Simulation summary

Task: estimate the LDA result for the (1 0 0) surface plane of Sc3Ga2N5 (space group C2/m) (7.0-Å-thick slab).
Answer: γ_surf 1.82 J m⁻²

Q: What does GGA-PBEsol give for the (11-20) surface plane of InGa2Al2Sb5 (space group R3m) (8.8-Å-thick slab)?
A: The γ_surf is 0.52 J m⁻².

Task: estimate the SCAN result for the (0 0 1) surface plane of yttrium niobate (YNbO4) (space group P2/c) (10.5-Å-thick slab) (remark: doubtful: it includes the strain energy of another functional's geometry).
Answer: γ_surf 1.09 J m⁻²

Q: What does GGA-PBEsol give for the (1 0 0) surface plane of TiMo2RuN2 (space group Imm2) (8.3-Å-thick slab)?
A: The γ_surf is 1.96 J m⁻².

Task: estimate the GGA-PBE result for the (11-20) surface plane of GaAlNAs (space group R3m) (3.5-Å-thick slab).
Answer: γ_surf 0.11 J m⁻²

Task: estimate the PW91 result for the (1 1 0) surface plane of zinc-blende aluminum arsenide (10.1-Å-thick slab) (remark: doubtful: it includes the strain energy of another functional's geometry).
Answer: γ_surf 0.73 J m⁻²

Task: estimate the vdW-DF-C09 result for the (11-20) surface plane of Mg3ZnO4 (space group R-3m) (6.0-Å-thick slab) (remark: doubtful: it includes the strain energy of another functional's geometry).
Answer: γ_surf 2.49 J m⁻²

Task: estimate the GGA-PBE result for the (1 1 0) surface plane of LaNO4 (space group I41/amd) (10.0-Å-thick slab).
Answer: γ_surf 0.47 J m⁻²

Q: What does GGA-PBEsol give for the (1 1 0) surface plane of NaCl-type barium oxide (7.8-Å-thick slab)?
A: The γ_surf is 0.69 J m⁻².

Q: What does r2SCAN+rVV10 give for the (110) surface of NbCoPb (space group F-43m) (8.5 Å film) (remark: doubtful: it includes the strain energy of another functional's geometry)?
A: The γ_surf is 2.15 J m⁻².

Q: What does GGA-PBEsol give for the (1 1 0) surface plane of boron nitride (BN) (space group F-43m) (6.4-Å-thick slab) (remark: doubtful: it includes the strain energy of another functional's geometry)?
A: The γ_surf is 3.16 J m⁻².

Q: What does GGA-PBEsol give for the (1 1 1) surface plane of fluorite-type nickel disilicide (6.2-Å-thick slab)?
A: The γ_surf is 1.26 J m⁻².

Q: What does GGA-PBE give for the (1 1 0) surface plane of Al2Cu (space group Immm) (11.3-Å-thick slab)?
A: The γ_surf is 0.71 J m⁻².

Q: What does r²SCAN give for the (0 1 0) surface plane of TaWSi4 (space group Cmmm) (8.0-Å-thick slab)?
A: The γ_surf is 2.26 J m⁻².

Task: estimate the PET-MAD-S 1.6 (machine-learned potential) result for the (0 1 0) surface plane of Ti2HfCN2 (space group Immm) (4.4-Å-thick slab).
Answer: γ_surf 1.73 J m⁻²

Q: What does GGA-PBEsol give for the (1 1 0) surface plane of CoTi (space group Pm-3m) (6.2-Å-thick slab) (remark: doubtful)?
A: The γ_surf is 2.00 J m⁻².

Q: What does GGA-PBE give for the (0 1 0) surface plane of InGa2Al2As5 (space group Cm) (6.2-Å-thick slab)?
A: The γ_surf is 0.62 J m⁻².

Q: What does GGA-PBEsol give for the (1 0 1) surface plane of KFe2As2 (space group I4/mmm) (7.1-Å-thick slab)?
A: The γ_surf is 1.04 J m⁻².

Q: What does GGA-PBE give for the (100) surface of WGeSi (space group I4mm) (6.5 Å film) (remark: doubtful: it includes the strain energy of another functional's geometry)?
A: The γ_surf is 2.29 J m⁻².

Q: What does PET-OMat-S+D3(BJ) (machine-learned potential) give for the (11-20) surface plane of ZrRuN2 (space group R-3m) (5.0-Å-thick slab)?
A: The γ_surf is 3.26 J m⁻².

Q: What does AM05 give for the (010) surface of ZnSiPAs (space group Cc) (3.9 Å film) (remark: doubtful: it includes the strain energy of another functional's geometry)?
A: The γ_surf is 0.67 J m⁻².

Task: estimate the GGA-PBEsol result for the (11-20) surface plane of CuPt-ordered GaAlAs2 (18.0-Å-thick slab).
Answer: γ_surf 0.77 J m⁻²

Task: estimate the GGA-PBEsol result for the (11-20) surface of GaBN2 (space group R3m) (5.8 Å film).
Answer: γ_surf 0.49 J m⁻²

Task: estimate the LDA result for the (0001) surface plane of alumina (Al2O3) (space group P3121) (5.5-Å-thick slab) (remark: doubtful: it includes the strain energy of another functional's geometry).
Answer: γ_surf 1.62 J m⁻²
When Al2O3 (phase not stated) is measured, the mean surface energy is 0.905 J/m² (face).

Q: What does LDA give for the (11-20) surface plane of InAlN2 (space group P3m1) (6.6-Å-thick slab)?
A: The γ_surf is 1.69 J m⁻².

Task: estimate the r²SCAN result for the (0 0 1) surface plane of NbWTi2O8 (space group Immm) (3.4-Å-thick slab).
Answer: γ_surf 1.13 J m⁻²

Q: What does PBE+U give for the (1 0 0) surface plane of MgCoO2 (space group Pmn21) (6.6-Å-thick slab) (remark: not the ground state; doubtful: it includes the strain energy of another functional's geometry)?
A: The γ_surf is 1.39 J m⁻².

Q: What does PET-OMat-S (machine-learned potential) give for the (100) surface of In2GaP3 (space group I-4m2) (6.1 Å film)?
A: The γ_surf is 0.65 J m⁻².

Q: What does revPBE+D3(BJ) give for the (11-20) surface plane of CdHgSe2 (space group P3m1) (8.7-Å-thick slab) (remark: doubtful: it includes the strain energy of another functional's geometry)?
A: The γ_surf is 0.42 J m⁻².

Q: What does WC give for the (1 1 0) surface plane of zinc telluride (ZnTe) (space group F-43m) (8.7-Å-thick slab) (remark: doubtful: it includes the strain energy of another functional's geometry)?
A: The γ_surf is 0.40 J m⁻².
Experiment gives it a surface energy of 0.56 J/m² ((110) face, fracture energy, fracture experiments).

Q: What does SevenNet-l3i5 (machine-learned potential) give for the (0 1 0) surface plane of orthorhombic palladium monogermanide (5.3-Å-thick slab)?
A: The γ_surf is 0.79 J m⁻².

Task: estimate the GGA-PBEsol result for the (1 1 1) surface plane of fluorite-type cobalt disilicide (space group Fm-3m) (9.2-Å-thick slab) (remark: doubtful: it includes the strain energy of another functional's geometry).
Answer: γ_surf 1.77 J m⁻²